Computed values

Calculations on one impact of a neutral 25 eV He atom on bare W(100) (incident along the normal, on a line that passes 1.81 Å from W at the top and 1.89 Å from W at the top, slab at 0 K, at the moment of the greatest force on the projectile) with r2SCAN molecular dynamics (remark: the total energy wasn't well conserved; one trajectory, not a mean) yield a kinetic energy of the projectile of 0.74 eV. Calculations on wurtzite ZnO with Na on 8.33% of the cation sites and compensating vacancies on 4.17% of the O sites (stress-free, one quasi-random Zn44Na4O46 cell, single domain) with DFT (LDA) (remark: not checked against measurements) yield an elastic constant C11 of 173 GPa, an elastic constant C12 of 107 GPa, an elastic constant C13 of 95 GPa, an elastic constant C33 of 188 GPa and an elastic constant C44 of 31 GPa. With G0W0@ωB97X-D3(BJ)//ωB97X-D3(BJ), we obtain for gaseous Sn(hmds)2 (name: bis(bis(trimethylsilyl)amido)tin) a binding energy of occupied level 1 (counted from the highest, with levels of like energy grouped) of 8.1 eV. Calculations on a defect pair of a C-on-O substitution and a Ge-on-Ga substitution in monoclinic gallium oxide (lowest-energy configuration for each charge state) with DFT-r2SCAN (remark: not checked against measurements) yield a relaxation volume (charge -1, Fermi level at the valence band top) of 8.0 Å³, a relaxation volume (charge -1, Fermi level at the conduction band bottom) of 0.8 Å³, a slope of the formation energy with tensile biaxial strain in the (001) plane (charge -1, Fermi level at the valence band top) of -144 meV/% and a slope of the formation energy with tensile strain under uniaxial stress along [100] (charge -1, Fermi level at the valence band top) of -65 meV/%. With DD-PBE0 on HSE06 geometries, we obtain for a defect pair of a C-on-N substitution and a Ti-on-Al substitution in wurtzite aluminum nitride (charge +1, spin 1/2, about C3v symmetry, nucleus: Al with 3 N at 1.87 to 1.89 Å and 1 C at 1.98 Å, 1.98 Å from the atom with the most spin, mean of 3 alike) (remark: the isotropic part lacks core polarization) an isotropic ²⁷Al hyperfine coupling a of -20.1 MHz and an axial ²⁷Al hyperfine coupling b (A∥ = a + 2b) of 2.18 MHz. With ωB97X-D3(BJ), we obtain for the ligand-exchange pathway from AlH₂(CH₃) + BH₃ to AlH₃ + BH₂CH₃ in the gas phase a Al-C distance (reacting bond in the first reactant) of 1.95 Å, a Al-C Mayer bond order (reacting bond in the first reactant) of 1.07, a Hirshfeld charge on the Al in the first reactant of 0.52 e, a B-H distance (reacting bond in the second reactant) of 1.20 Å, a B-H Mayer bond order (reacting bond in the second reactant) of 0.98 and a Hirshfeld charge on the B in the second reactant of 0.18 e. Calculations on an O vacancy with added H near the interface of amorphous ZrO2 on amorphous Al2O3 (5.4 Å into the amorphous ZrO2 from interface 1) with DFT-HSE06 (remark: one site in one model; includes a wider rearrangement of the stack; its depth differs with its charge; not checked against measurements) yield a binding energy (positive if bound) relative to a free H atom (charge 0 before and after) of 2.94 eV and a binding energy (positive if bound) relative to a free H atom (Fermi level at the CBM of amorphous ZrO2) of 3.73 eV. With transition-state theory on HSE06-D3(BJ)//r2SCAN+rVV10, we obtain for the ligand transfer F* + B(CH3)3 → CH3* + BF(CH3)2, which hands CH3 to a top Al atom (originally bonded to 5 F) on amorphous AlF3 (1.39 nm² cell) (remark: r2SCAN+rVV10 missed its lab check on barriers; a higher saddle may lie on the way; one site of one small amorphous model) a log10 of the rate of crossing the barrier in s⁻¹ (from the gas at 1 Torr, per free site, 150 °C) of -6.5, a log10 of the rate of crossing the barrier in s⁻¹ (from the gas at 1 Torr, per free site, 250 °C) of -5.3, a log10 of the rate of crossing the barrier in s⁻¹ (from the gas at 1 Torr, per free site, 350 °C) of -4.4, a log10 of the rate constant of crossing the barrier in s⁻¹ (from the adsorbed state, 150 °C) of -0.5, a log10 of the rate constant of crossing the barrier in s⁻¹ (from the adsorbed state, 250 °C) of 1.9 and a log10 of the rate constant of crossing the barrier in s⁻¹ (from the adsorbed state, 350 °C) of 3.5. Calculations on an ordered monolayer of the thiol C12H26S (R-SH → RS* + ½ H2, R = dodecyl) on clean Nb(110) with r2SCAN+rVV10 on rev-vdW-DF2 geometries (remark: not checked against measurements; a small difference, which magnifies errors) yield a reaction energy per added molecule (on going from 3.72 to 4.34 per nm², negative if favourable) of -4.1 eV and a reaction energy per added molecule (on going from 4.34 to 5.21 per nm², negative if favourable) of -2.6 eV. With DFT-r2SCAN, we obtain for a defect pair of an O-on-As substitution and interstitial H in zinc-blende aluminum arsenide (charge 0, atom: As with 4 Al at 2.47 to 2.50 Å, 3.8 Å from the defect) a Bader charge of As (ground state) of -1.98 e and a change in the Bader charge of As (from the perfect crystal) of 0.01 e. Calculations on breaking of the Si–N bond in the SiCN model compound Si(CH₂SiH₃)(OH)₂-NHSiH₃ by HF combined with H₃PO₄ under aqueous conditions (3 additional explicit water molecules, 1 M preassociated etchant, associative pathway) with LC-ωPBE-D3(BJ)/SMD//B3LYP-D4 (remark: this method missed its lab check; ωB97M-V's Si-N barriers are far below those from measured etch rates) yield a Gibbs energy barrier at 25 °C (largest rise from the reactants or any minimum reached first) of 46.5 kJ/mol and a log10 of the Eyring rate per bond in s⁻¹ (25 °C, 1 mol/L of preassociated etchant) of 4.6. With DFT-HSE06, we obtain for S on Si's site next to Sn on Si's site in diamond cubic Si (space group Fd-3m) (in its lowest form at each charge) a transition level above the valence band top at a hydrostatic volume change of -1.5% (+2/+1) of 0.589 eV, a transition level above the valence band top at a hydrostatic volume change of +1.5% (+2/+1) of 0.599 eV, a transition level above the valence band top at -2% biaxial strain in the (001) plane in the most favourable orientation (+2/+1) of 0.460 eV, a transition level above the valence band top at +2% biaxial strain in the (001) plane in the most favourable orientation (+2/+1) of 0.405 eV, a transition level above the valence band top at -1% strain under uniaxial stress along [110] in the most favourable orientation (+2/+1) of 0.508 eV and a transition level above the valence band top at +1% strain under uniaxial stress along [110] in the most favourable orientation (+2/+1) of 0.539 eV. Calculations on Co at the coincidence interface of Mo(110) with Si-terminated 3C-SiC(111) (one solute atom per 0.84 nm², matched at 6:5 surface cells, rotated by 19.5°, SiC strained by 2.3% and 0.2%) with RPBE (remark: the same calculation in r2SCAN missed its lab check; an idealized interface, with no sites tried inside the SiC; includes a transfer of charge that parted faces wouldn't have) yield a Rice-Wang change in the work of separation per solute atom (negative if embrittling) (solute on the SiC fracture surface) of -0.03 eV. With r2SCAN with HSE06 band edges, we obtain for a P-on-Se substitution in Zn₄SeS₃ (space group P4̄3m) (atomically ordered alloy, growth limit most favourable to defect formation, phosphorus and selenium chemical potentials of -0.4 and -1.5 eV, respectively, measured from the elements) (remark: an unsure finite-size correction; not checked against measurements) a formation energy with Fermi level at valence band top (charge +4) of 1.92 eV. With DFT-PBEsol, we obtain for nickel (space group Fm3̄m) (stretched along [211], otherwise unconstrained) (remark: this method missed its lab check; in PBEsol an instability sets in before the peak) an ideal tensile strength (first peak of the true stress) of 26.2 GPa and a ratio of the ideal strength to the Young's modulus of 0.088. Calculations on the ligand transfer F* + TiBr4 → Br* + TiFBr3, which hands Br to a top Si atom (originally bonded to 3 O and 1 F) on α-cristobalite SiO₂(101), θ(F) = 4.9 nm⁻² (1.63 nm^2 surface supercell) with transition-state theory on rev-vdW-DF2//r2SCAN+rVV10 (remark: r2SCAN+rVV10 missed its lab check on barriers) yield a log10 of the rate of crossing the barrier in s⁻¹ (from the gas at 1 Torr, per free site, 150 °C) of -12.8, a log10 of the rate of crossing the barrier in s⁻¹ (from the gas at 1 Torr, per free site, 250 °C) of -10.3, a log10 of the rate of crossing the barrier in s⁻¹ (from the gas at 1 Torr, per free site, 350 °C) of -8.6, a log10 of the rate constant of crossing the barrier in s⁻¹ (from the adsorbed state, 150 °C) of -3.5, a log10 of the rate constant of crossing the barrier in s⁻¹ (from the adsorbed state, 250 °C) of -0.6 and a log10 of the rate constant of crossing the barrier in s⁻¹ (from the adsorbed state, 350 °C) of 1.4. With r2SCAN + T-matrix and Boltzmann transport, we obtain for an Au-on-Zn substitution in wurtzite zinc oxide (off-centre Au configuration, q = +1, n_def = 1 × 10^20 cm^-3, phonon–electron scattering omitted) (remark: this method missed its lab check on dopants that give free carriers; the defect's scattering is probably a little low; sensitive to a small gap between the defect's levels) a mean phonon-defect scattering rate from the force-constant change alone (1.5 THz) of 2.2 ns⁻¹, a mean phonon-defect scattering rate from the force-constant change alone (2 THz) of 9.8 ns⁻¹, a mean phonon-defect scattering rate from the force-constant change alone (3 THz) of 45 ns⁻¹ and a mean phonon-defect scattering rate from the force-constant change alone (4 THz) of 49 ns⁻¹. With PW6B95-D3(BJ)//ωB97X-D3(BJ), we obtain for the gas-phase ligand exchange YCp3 + Al(CH3)3 → Y(CH3)Cp2 + Al(CH3)2Cp (remark: not checked against measurements) a reaction enthalpy at 298 K of 122.7 kJ/mol. Calculations on Ni on Al's site in MgAl2O4 spinel (space group Fd-3m) with r2SCAN with HSE06 band edges (remark: a further charge may be stable; this method missed its lab check) yield a highest stable charge of 1 e and a lowest stable charge of -1 e. Calculations on an O atom (in C4H11O3Ti; bonded to C and Ti) of the adsorbed product of the step O-Ti(OEt)3* + H2O → O-Ti(OH)(OEt)2* + EtOH (earlier: Ti(OEt)4 monomer binds at O-H and loses OEt as EtOH) on hydroxyl-covered anatase TiO₂(001) with a terminal OH density of 4.7 × 10¹⁴ cm⁻² (areal coverage of 0.78 per square nanometer) with HSE06 ΔSCF on r2SCAN+rVV10 geometries (remark: its lab check passed, but had no case like this; the real surface's full reconstruction is left out; the product may have lower forms) yield a core-level O 1s binding energy (from the vacuum level of the adsorbate-free surface, calibrated to one measured line) of 536.47 eV and a core-level O 1s binding-energy shift (relative to the substrate's own line) of 0.71 eV. With r2SCAN+rVV10 on rescaled rev-vdW-DF2 geometries, we obtain for a layer of atomic H on the Pd(111) surface (10.1 H atoms/nm²) (remark: the same calculation in rev-vdW-DF2 missed its lab check on pure metals) a mean adsorption energy per H atom (H taken from gaseous ½ H2, negative if exothermic) of -0.65 eV. With DFT-HSE06, we obtain for La on Hf's site next to W on Hf's site in HfZrO4 (space group Pc) (polar orthorhombic phase, Hf and Zr in alternate (001) planes, charge -1, spin 1, about C1 symmetry, nucleus: Hf with 7 O at 2.04 to 2.24 Å, 3.46 Å from the atom with the most spin) a net spin on the atom (in its Voronoi cell) of 0.003 electrons and a net d spin on the atom (in its PAW sphere) of 0.002 electrons. Calculations on gaseous MoCl5(py) (name: pentachloro(pyridine)molybdenum) with binary-encounter-Bethe (BEB) theory on G0W0 levels//ωB97X-D3(BJ) (remark: not checked against measurements) yield a peak total electron-impact ionization cross section of 36.1 Å² and an electron energy at the peak of the ionization cross section of 70 eV. Calculations on interstitial S in 3C-silicon carbide (space group F4̄3m) (lowest-energy state along the hop path) with DFT-PBEsol (remark: not checked against measurements) yield a relaxation volume (charge +2, Fermi level at the valence band top) of 20.4 Å³ and a relaxation volume (charge +2, Fermi level at the conduction band bottom) of 19.1 Å³.